When TaNbS in P4/nmm, no. 129 is calculated with r²SCAN+rVV10, the density is 10.03 g/cm³, the energy above competing phases is 4 meV/atom, the cohesive energy is 6.85 eV/atom and the states at Fermi level is 0.59 per eV per atom. When AgMn(CO₃)₂ in P1̄, no. 2 is calculated with r²SCAN+U, the density is 4.30 g/cm³ and the energy above competing phases is -3 meV/atom.